Simulation summary

## ErCu(TeO3)2Br (P2_1/c, no. 14)
r2SCAN+U results
Te 5p orbital occupancy per atom: 1.9
Te 5p-band center vs. VBM (occupied states): -4.53 eV
Br 4p orbital occupancy per atom: 5.6
Br 4p-band center vs. VBM (occupied states): -0.83 eV
O 2p orbital occupancy per atom: 5.0
O 2p-band center vs. VBM (occupied states): -3.14 eV

## orthorhombic MnMoW<sub>2</sub>B<sub>4</sub> (Pmm2)
r2SCAN with spin–orbit coupling results
orbital magnetic moment of molybdenum with spins along the a axis: -0.009 Bohr magnetons
orbital magnetic moment of manganese with spins along the a axis: 0.070 Bohr magnetons
Mo orbital magnetic moment (spin quantization axis along b): 0.003 Bohr magnetons
Mn orbital magnetic moment (spin quantization axis along b): 0.094 Bohr magnetons

## Rh2PtAl3 (P4/mmm)
DFT (r2SCAN) results
D(E<sub>F</sub>) with spin-orbit interaction: 0.48 per eV per atom
spin-orbit-corrected cohesive energy E<sub>coh</sub>: 5.48 eV atom⁻¹

## monoclinic Sn<sub>5</sub>Fe<sub>3</sub>Y<sub>2</sub> (C2/m), Mössbauer signal from 119Sn nuclei
DFT (r2SCAN) results
⟨δ⟩ relative to CaSnO<sub>3</sub> or SnO<sub>2</sub>: 1.87 mm/s

## LaTaAsO (P4/nmm)
DFT (r2SCAN) results
V<sub>zz</sub>(La): 2.20 ×10²¹ V/m²
(V<sub>xx</sub> − V<sub>yy</sub>)/V<sub>zz</sub> at the La site: 0.00
magnitude of the La quadrupole coupling constant: 11.0 MHz
highest pure quadrupole resonance frequency of lanthanum: 2.35 MHz
V<sub>zz</sub>(Ta): 15.1 ×10²¹ V/m²
(V<sub>xx</sub> − V<sub>yy</sub>)/V<sub>zz</sub> at the Ta site: 0.00

## CaSbO2Cl (Cmcm)
DFT (r2SCAN) results
magnitude of the Sb quadrupole coupling constant: 396 MHz
highest pure quadrupole resonance frequency of antimony: 118 MHz
V<sub>zz</sub>(O): 5.84 ×10²¹ V/m²
(V<sub>xx</sub> − V<sub>yy</sub>)/V<sub>zz</sub> at the O site: 0.81
magnitude of the O quadrupole coupling constant: 3.62 MHz
highest pure quadrupole resonance frequency of oxygen: 0.987 MHz

## tetragonal InCuSiSe<sub>4</sub> (I-4)
r2SCAN+rVV10 results
stiffness matrix element C<sub>11</sub>: 62.9 GPa
stiffness matrix element C<sub>12</sub>: 23.3 GPa
stiffness matrix element C<sub>13</sub>: 37.6 GPa
stiffness matrix element C<sub>33</sub>: 59.0 GPa
stiffness matrix element C<sub>44</sub>: 32.9 GPa
stiffness matrix element C<sub>66</sub>: 22.1 GPa

## RuPdPt2 (P4/mmm)
DFT (r2SCAN) results
magnitude of the Pd quadrupole coupling constant: 27.1 MHz
highest pure quadrupole resonance frequency of palladium: 8.12 MHz